formula, symmetry, case, theory, remark, result, experiment
orthorhombic Sr2Pd2Ga, Immm, -, MACE-MPA-0 (machine-learned potential), -, bulk modulus B 47 GPa, -
tetragonal Mg2Rh, I4/mmm, -, PBEsol+DMFT, -, long-time d-shell moment in the paramagnet (maximum over sites) 0.020 μ_B; highest instantaneous on-site magnetic moment of the d electrons 0.929 μ_B; quasiparticle mass enhancement 1/Z 1.039, -
trigonal Mn6Fe3CoGe6, P312, -, MACE-MPA-0 (machine-learned potential), -, atomic volume 13.2 Å³/atom, -
orthorhombic Ca2ZrO4, Pbam, -, PBEsol, doubtful, directionally averaged hole effective mass (harmonic mean) 1.630 m0, -
(100)-oriented tetragonal Au3Cu surface, I4/mmm, 7.9 Å film, r2SCAN, -, theoretical bandgap energy 0.00 eV, "bulk Au3Cu (ordered L1_2, Pm-3m): band gap 0 eV (metallic, no gap)"
(10-10)-oriented trigonal Hf2NbC3 surface, P-3m1, 8.4 Å film, r2SCAN, "doubtful: the average over energy may be far from the value at the Fermi level itself, and can even change the other way", electronic density of states near the Fermi level (within about 0.2 eV) 0.282 states/eV per atom, -
(10-10)-oriented hexagonal Nb2Cu3Al surface, P6_3/mmc, 4.3 Å film, r2SCAN, -, work function φ 3.88 eV, -
rhombohedral Zr3Nb3Au2, R32, -, revTPSS, doubtful: it includes the strain energy of another functional's geometry, formation energy -0.26 eV per atom, -
cubic Fe5Al8, I-43m, "substitutional gold on the iron site (12-fold site), 1 in 10", PBEsol+DMFT, -, long-time d-shell moment in the paramagnet (maximum over sites) 1.521 μ_B; highest instantaneous on-site magnetic moment of the d electrons 2.145 μ_B, -
Ag2Al, P-62m, -, r2SCAN, -, electronic density of states near the Fermi level (within about 0.4 eV) 0.255 states/eV per atom, -
trigonal Sc5Te3, P-31m, "substitutional lutetium on the scandium site (5-fold site), 1 in 30", PBEsol, -, electronic density of states near the Fermi level (within about 0.4 eV) 0.851 states/eV per atom, -
tetragonal MgTi2O4, I4_1/amd, "substitutional cadmium on the titanium site, 1 in 8", r2SCAN, -, a 6.043 angstrom; unit-cell edge length c 8.563 angstrom; average distance from the impurity site to the 6 nearest atoms 2.260 angstrom; relative change in volume per atom 2.432 %, -